* gas-phase reaction WF5(OiPr) → WF5 + OiPr: a collision-limit estimate on PBE0-D3(BJ) (remark: not checked against measurements) log10 of an upper bound on the high-pressure rate constant in s⁻¹ (200 °C) -21.8, log10 of an upper bound on the high-pressure rate constant in s⁻¹ (300 °C) -14.5, log10 of an upper bound on the high-pressure rate constant in s⁻¹ (400 °C) -9.3
* gas-phase reaction SiCl2(PMe3) → SiCl2 + PMe3: a collision-limit estimate on r²SCAN-D4//PBE0-D3(BJ) (remark: not checked against measurements) log10 of an upper bound on the high-pressure rate constant in s⁻¹ (200 °C) 4.9, log10 of an upper bound on the high-pressure rate constant in s⁻¹ (300 °C) 7.2, log10 of an upper bound on the high-pressure rate constant in s⁻¹ (400 °C) 8.8
* the gas-phase reaction IrCp(CO)(PF3) → IrCp(PF3) + CO: a collision-limit estimate on ωB97M(2)//PBE0-D3(BJ) (remark: not checked against measurements) log10 of an upper bound on the high-pressure rate constant in s⁻¹ (200 °C) -15.1, log10 of an upper bound on the high-pressure rate constant in s⁻¹ (300 °C) -9.3, log10 of an upper bound on the high-pressure rate constant in s⁻¹ (400 °C) -5.1
* gas-phase reaction As(hmds)3 → As(hmds)2 + hmds, hmds: bis(trimethylsilyl)amido: a collision-limit estimate on r²SCAN-D4//PBE0-D3(BJ) (remark: not checked against measurements) log10 of an upper bound on the high-pressure rate constant in s⁻¹ (200 °C) 1.6, log10 of an upper bound on the high-pressure rate constant in s⁻¹ (300 °C) 5.5, log10 of an upper bound on the high-pressure rate constant in s⁻¹ (400 °C) 8.3
* the gas-phase reaction Pt(C5Me5)2 → Pt(C5Me5) + C5Me5: a collision-limit estimate on r²SCAN-D4//PBE0-D3(BJ) (remark: not checked against measurements) log10 of an upper bound on the high-pressure rate constant in s⁻¹ (200 °C) -11.1, log10 of an upper bound on the high-pressure rate constant in s⁻¹ (300 °C) -5.4, log10 of an upper bound on the high-pressure rate constant in s⁻¹ (400 °C) -1.3
* gas-phase reaction Ti(NEt2)(OMe)3 → Ti(OMe)3 + NEt2: a collision-limit estimate on r²SCAN-D4//PBE0-D3(BJ) (remark: not checked against measurements) log10 of an upper bound on the high-pressure rate constant in s⁻¹ (200 °C) -10.6, log10 of an upper bound on the high-pressure rate constant in s⁻¹ (300 °C) -5.0, log10 of an upper bound on the high-pressure rate constant in s⁻¹ (400 °C) -1.1
* gas-phase reaction Ir(iPr-amd)(chd) → Ir(iPr-amd) + chd, chd: 1,3-cyclohexadiene, iPr-amd: N,N'-diisopropylacetamidinato: a collision-limit estimate on ωB97M(2)//PBE0-D3(BJ) (remark: not checked against measurements) log10 of an upper bound on the high-pressure rate constant in s⁻¹ (200 °C) -28.1, log10 of an upper bound on the high-pressure rate constant in s⁻¹ (300 °C) -19.6, log10 of an upper bound on the high-pressure rate constant in s⁻¹ (400 °C) -13.6
* gas-phase reaction Ru(CO)4(PH3) → Ru(CO)3(PH3) + CO: a collision-limit estimate on ωB97M-V//PBE0-D3(BJ) (remark: not checked against measurements) log10 of an upper bound on the high-pressure rate constant in s⁻¹ (200 °C) 3.6, log10 of an upper bound on the high-pressure rate constant in s⁻¹ (300 °C) 6.1, log10 of an upper bound on the high-pressure rate constant in s⁻¹ (400 °C) 7.8
* the gas-phase reaction Fe(CO)4(PEt3) → Fe(CO)4 + PEt3: a collision-limit estimate on ωB97M(2)//PBE0-D3(BJ) (remark: not checked against measurements; far from the other functionals; a ground state's spin is unsure) log10 of an upper bound on the high-pressure rate constant in s⁻¹ (200 °C) -15.5, log10 of an upper bound on the high-pressure rate constant in s⁻¹ (300 °C) -9.1, log10 of an upper bound on the high-pressure rate constant in s⁻¹ (400 °C) -4.6
* gas-phase reaction Fe(guan)2 → Fe(guan) + guan, guan: N,N'-diisopropyl-2-dimethylamidoguanidinato: a collision-limit estimate on ωB97M-V//PBE0-D3(BJ) (remark: not checked against measurements; a ground state's spin is unsure) log10 of an upper bound on the high-pressure rate constant in s⁻¹ (200 °C) -26.0, log10 of an upper bound on the high-pressure rate constant in s⁻¹ (300 °C) -17.7, log10 of an upper bound on the high-pressure rate constant in s⁻¹ (400 °C) -11.9
* gas-phase reaction TeHBr → TeH + Br: a collision-limit estimate on CCSD(T)//PBE0-D3(BJ) (remark: not checked against measurements; spin-orbit coupling is treated only roughly) log10 of an upper bound on the high-pressure rate constant in s⁻¹ (200 °C) -6.5, log10 of an upper bound on the high-pressure rate constant in s⁻¹ (300 °C) -2.7, log10 of an upper bound on the high-pressure rate constant in s⁻¹ (400 °C) -0.1
* gas-phase reaction GaMe2(hfac) → GaMe2 + hfac, hfac: hexafluoroacetylacetonato: a collision-limit estimate on ωB97M(2)//PBE0-D3(BJ) (remark: not checked against measurements) log10 of an upper bound on the high-pressure rate constant in s⁻¹ (200 °C) -32.4, log10 of an upper bound on the high-pressure rate constant in s⁻¹ (300 °C) -23.1, log10 of an upper bound on the high-pressure rate constant in s⁻¹ (400 °C) -16.5
* gas-phase reaction Ni(PF3)2 → Ni(PF3) + PF3: a collision-limit estimate on r²SCAN-D4//PBE0-D3(BJ) (remark: not checked against measurements) log10 of an upper bound on the high-pressure rate constant in s⁻¹ (200 °C) -2.8, log10 of an upper bound on the high-pressure rate constant in s⁻¹ (300 °C) 0.8, log10 of an upper bound on the high-pressure rate constant in s⁻¹ (400 °C) 3.3
* gas-phase reaction ReI(CO)5 → ReI(CO)4 + CO: a collision-limit estimate on CCSD(T)//PBE0-D3(BJ) (remark: not checked against measurements) log10 of an upper bound on the high-pressure rate constant in s⁻¹ (200 °C) 4.0, log10 of an upper bound on the high-pressure rate constant in s⁻¹ (300 °C) 6.5, log10 of an upper bound on the high-pressure rate constant in s⁻¹ (400 °C) 8.2
* gas-phase reaction Hf(NMe2)2(OiPr)2 → Hf(NMe2)2(OiPr) + OiPr: a collision-limit estimate on CCSD(T)//PBE0-D3(BJ) (remark: not checked against measurements) log10 of an upper bound on the high-pressure rate constant in s⁻¹ (200 °C) -37.7, log10 of an upper bound on the high-pressure rate constant in s⁻¹ (300 °C) -27.7, log10 of an upper bound on the high-pressure rate constant in s⁻¹ (400 °C) -20.7
* gas-phase reaction Sc(hfac)3 → Sc(hfac)2 + hfac, hfac: hexafluoroacetylacetonato: a collision-limit estimate on ωB97M(2)//PBE0-D3(BJ) (remark: not checked against measurements; the functionals disagree widely) log10 of an upper bound on the high-pressure rate constant in s⁻¹ (200 °C) -31.9, log10 of an upper bound on the high-pressure rate constant in s⁻¹ (300 °C) -22.6, log10 of an upper bound on the high-pressure rate constant in s⁻¹ (400 °C) -16.0